Q: What does PBEsol give for rhombohedral GaAu₂Sb in R3̄m?
A: The elastic stiffness c13 is 90.92 GPa, the elastic stiffness c33 is 95.69 GPa, the elastic stiffness c44 is 37.46 GPa, the Voigt-Reuss-Hill Poisson ratio ν_VRH is 0.406, the speed of sound (longitudinal, polycrystalline) is 3.227 km s⁻¹ and the polycrystalline transverse sound velocity is 1.286 km s⁻¹.

Task: estimate the PET-MAD-S 1.6 (machine-learned potential) result for tetragonal Cd₃Zn₂Sn in P4/mmm (remark: without LO-TO splitting).
Answer: highest optical phonon frequency at Γ 144 cm⁻¹

Task: estimate the PET-OMat-S (machine-learned potential) result for CsLaSSe in R3m.
Answer: formation energy -1.9 eV per atom

Task: estimate the PBEsol result for tetragonal Hf₂C in P4₂/mnm.
Answer: computed bandgap energy 0.0 eV

Q: What does WC give for cubic Ag₇Sn in Fm3̄m?
A: The computed bandgap energy is 0.0 eV.

Q: What does r2SCAN+D3(BJ) give for monoclinic PoTeSe₄ in P2/m (remark: doubtful)?
A: The hole effective mass (harmonic mean over directions) is 0.356 mₑ.

Q: What does SevenNet-0 (machine-learned potential) give for tetragonal ScTa₂Al₄ in I4/mmm (remark: without LO-TO splitting)?
A: The highest optical phonon frequency at Γ is 327 cm⁻¹.

Q: What does v2-sregTM give for tetragonal TaVTi₄Ga₂ in I4/mmm (-2% biaxial strain in the (001) plane)?
A: The net spin moment is 0.2 μB/atom.

Task: estimate the PBEsol result for rhombohedral Ag₅Sn in R32.
Answer: lowest optical phonon frequency at Γ (imaginary shown as negative) 69.88 cm⁻¹

Q: What does r2SCAN give for orthorhombic Rb₂TaNbO₆ in Imm2 (on the lattice of K2TaNbO6)?
A: The mean clamped-ion dielectric constant is 5.135 and the polarization-averaged long-wavelength refractive index is 2.266.

Task: estimate the PBEsol result for tetragonal GaAlN₂ in P4/mmm (+2% biaxial strain in the (100) plane, other dimensions held).
Answer: strain energy 12.86 meV/atom and half-trace of the in-plane stress tensor (compression negative) 11.75 GPa

Task: estimate the HSE06 result for monoclinic HgZn₄SeTe₄ in Cm (+1.5% biaxial strain in the (001) plane).
Answer: d_max from Te to its first coordination shell 2.836 Å and strain along the (001) plane normal -1.593 %

Task: estimate the r2SCAN result for Mg2Ga3AlO8 in R3m (-1.5% biaxial strain in the (0001) plane) (remark: without LO-TO splitting).
Answer: highest optical phonon frequency at Γ 756 cm⁻¹

Q: What does r2SCAN give for tetragonal Ga₂S₂Te in I4₁md?
A: The mean clamped-ion dielectric constant is 5.832, the polarization-averaged long-wavelength refractive index is 2.415 and the ne − no is -0.082.

Task: estimate the PBEsol result for RbLi2F3 in I4/mmm (remark: doubtful).
Answer: hole effective mass (harmonic mean over directions) 2.205 mₑ

Task: estimate the HSE06 result for tetragonal La₂Rh₂AlSi in P4mm.
Answer: lowest optical phonon frequency at Γ (imaginary shown as negative) 95.62 cm⁻¹